Calculated properties

amorphous InGaZnO4 with 6.9 OH/nm², band of the O-H stretch of hydrogen-bonded OH bonded to Ga and In (the lower in wavenumber of 2 such; one mode per cell) at the reacting site after the step O-H* + O-WF5* → (O)2WF4* + HF (earlier: WF6 binds at O-H and loses F as HF), supercell cross-section 1.2 nm²
functional: rev-vdW-DF2
remark: one small patch, and a learned potential made the glass; the product may have lower forms
average length of the stretching bonds: 1.006 angstrom

α-Al2O3(0001) (hydroxylated, bridging OH: 15.3 nm⁻²), band of the O-H stretch of weakly hydrogen-bonded OH bonded to two Al (the higher in wavenumber of 2 such; one mode per cell) at the reacting site before the step O-SiMe3* + ZnEt2 → O-ZnEt* + SiMe3Et (earlier: SiMe3(NMe2) binds at O-H and loses NMe2 as HNMe2), supercell cross-section 1.4 nm²
functional: r²SCAN+rVV10
average length of the stretching bonds: 0.955 angstrom
bond-parallel Cartesian force constant k∥ between the two bonded atoms: 51.3 eV/Å²
length of the H···C hydrogen bond: 2.22 angstrom

hydroxylated α-cristobalite SiO2(101) (single silanols, 4.9 OH/nm²), band of the antisymmetric C-H stretch of CH2 bonded to two C (2 modes per cell) at the reacting site after the step O-H* + SiMe3(NC4H8) → O-SiMe2(NC4H8)* + CH4, supercell cross-section 1.6 nm²
functional: PBEsol
remark: the product may have lower forms
average length of the stretching bonds: 1.102 angstrom

β-Si3N4(0001) with 6.0 NH2/nm² and 6.0 NH/nm², band of the symmetric Mo-F stretch of F bonded to Mo (mixed with the motion of the slab's own bonds; one mode per cell) at the reacting site after the step N-H* + MoF6 → N-MoF5* + HF, supercell cross-section 1.5 nm²
functional: r²SCAN+rVV10
remark: other bonds also changed, which the equation doesn't show; the product may have lower forms
average length of the stretching bonds: 1.897 angstrom
bond-parallel Cartesian force constant k∥ between the two bonded atoms: 17.8 eV/Å²

Si(100)-(2×1), with one H on each dimer atom, band of the antisymmetric Si-O stretch of O bonded to C and Si (mixed with the O-C stretch of CH3 bonded to O; one mode per cell) at the reacting site after the step Si-H* + SiPh(OMe)3 → Si-SiPh(OMe)2* + MeOH, 1.2 nm² cell
functional: PBEsol
remark: the product may have lower forms
average length of the stretching bonds: 1.654 angstrom

bare Mo(110), band of the Ti-Cl stretch of Cl bonded to Mo and Ti (one mode per cell) at the reacting site after the step TiCl2* → TiCl* + Cl* (earlier: TiCl4 dissociates at its bond to Cl, then the fragment gives Cl to the face), 1.1 nm² cell
functional: rev-vdW-DF2
remark: the product may have lower forms
average length of the stretching bonds: 2.336 angstrom

clean Rh(111), band of the symmetric Mo-O stretch of O bonded to Mo and Rh (one mode per cell) at the reacting site after the step MoO2Cl2 → MoO2Cl* + Cl*, supercell cross-section 1.0 nm²
functional: PBEsol
remark: the product may have lower forms
average length of the stretching bonds: 1.765 angstrom

hydroxylated monoclinic HfO2(-111), with 2.3 terminal OH and 2.3 bridging OH per nm², band of the symmetric Hf-O stretch of OH bonded to two Hf (2 modes per cell) at the reacting site before the step O-H* + O-Hf(OH)3* → (O)2Hf(OH)2* + H2O (earlier: HfCl4 binds at O-H and loses Cl as HCl, then H2O replaces the grafted group's Cl with OH, releasing HCl (three times)), 1.3 nm² cell
functional: PBEsol
average length of the stretching bonds: 2.106 angstrom

AlN(10-10), with one NH2 on each top Al and one H on each top N, band of the Al-N stretch of NH2 bonded to Al (one mode per cell) at the reacting site after the step N-H* + SiMe3(NMe2) → N-SiMe3* + HNMe2, 0.9 nm² cell
functional: PBEsol
remark: the product may have lower forms
average length of the stretching bonds: 1.840 angstrom

hydroxylated monoclinic ZrO2(-111), with 4.5 bridging OH per nm², band of the Hf-Cl stretch of Cl bonded to Hf (one mode per cell) at the reacting site before the step O-H* + O-HfCl3* → (O)2HfCl2* + HCl (earlier: HfCl4 binds at O-H and loses Cl as HCl), 1.3 nm² cell
functional: rev-vdW-DF2
average length of the stretching bonds: 2.390 angstrom

2×1-reconstructed (001) face of Si0.75Ge0.25 otherwise covered with hydrogen, band of the antisymmetric Si-H stretch of SiH3 bonded to Si (4 modes per cell) at the reacting site after the step Si2H6(g) → SiH3* + SiH3* (at the two atoms of one dimer (bare Si and bare Si)), supercell cross-section 2.4 nm²
functional: r²SCAN+rVV10
remark: the product may have lower forms
average length of the stretching bonds: 1.486 angstrom
bond-parallel Cartesian force constant k∥ between the two bonded atoms: 16.5 eV/Å²

clean W(110), band of the symmetric Mo-F stretch of F bonded to Mo and W (mixed with the W-F stretch of F bonded to Mo and W; one mode per cell) at the reacting site after the step MoF6 → MoF5* + F*, supercell cross-section 1.1 nm²
functional: r²SCAN+rVV10
remark: the product may have lower forms
average length of the stretching bonds: 2.067 angstrom
bond-parallel Cartesian force constant k∥ between the two bonded atoms: 7.7 eV/Å²
share of the assigned vibration in the band: 54 %

unpassivated Ge(100) reconstructed into asymmetric dimers with p(2×2) periodicity, band of the Ge-O stretch of O bonded to Ge and Mo (one mode per cell) at the reacting site after the step MoO2Cl2 → MoO2Cl* + Cl*, supercell cross-section 1.3 nm²
functional: PBEsol
remark: the product may have lower forms
average length of the stretching bonds: 1.908 angstrom

hydroxylated hexagonal La2O3(0001) surface with 10.0 OH/nm², band of the O-H stretch of OH bonded to three La (the lower in wavenumber of 2 such; one mode per cell) at the reacting site before the step O-H* + O-HfCl3* → (O)2HfCl2* + HCl (earlier: HfCl4 binds at O-H and loses Cl as HCl), supercell cross-section 1.2 nm²
functional: PBEsol
remark: one of several forms of this termination
average length of the stretching bonds: 0.974 angstrom